Computed values

RhCu$_{2}$Al [P4/mmm, No. 123] by vdW-DF => lowest zone-center optical phonon frequency (negative if imaginary) 144.7 cm⁻¹